HSE06 run on 3C-SiC (space group F-43m), Cu on Si's site, 3C polytype, charge -2, spin 1/2, about C1 symmetry finished: total spin population on the C atoms = 0.48 electrons, total spin population on the Cu atoms = 0.48 electrons, total spin population on the Si atoms = 0.05 electrons
DD-PBE0 on HSE06 geometries run on C (space group Fd-3m), Mg on C's site next to a vacancy of C, charge -3, spin 1/2, about Ci symmetry finished: total spin population on the C atoms = 0.97 electrons, total spin population on the Mg atoms = 0.03 electrons
r2SCAN on HSE06 geometries run on m-zirconium dioxide, C_O–Sc_Zr complex, charge +1, spin 1, on the O site with 3 Zr at a mean 2.09 Å, about C1 symmetry finished: total spin population on the C atoms = 1.18 electrons, total spin population on the O atoms = 0.51 electrons, total spin population on the Sc atoms = 0.08 electrons, total spin population on the Zr atoms = 0.23 electrons
PBEsol on HSE06 geometries run on monoclinic hafnia (space group P21/c), C_O–Y_Hf complex, charge 0, spin 1/2, on the O site with 3 Hf at a mean 2.08 Å, about C1 symmetry finished: total spin population on the C atoms = 0.66 electrons, total spin population on the Hf atoms = 0.09 electrons, total spin population on the O atoms = 0.24 electrons, total spin population on the Y atoms = 0.00 electrons